Calculated properties

Formula & Symmetry & Theory & Result \\
\hline
orthorhombic FeCoB & Fmmm & DFT (PBE) & energy of formation -0.28 eV/atom \\
orthorhombic AgBiSCl2 & Cmcm & vdW-DF3-opt2 & density 5.85 g/cm³; energy above competing phases -33 meV/atom \\
orthorhombic KCaSb & Pnma & r²SCANh & calculated band gap 2.61 eV \\
CsOsWO6 & Imma & r²SCAN+rVV10 & volume 14.9 Å³/atom \\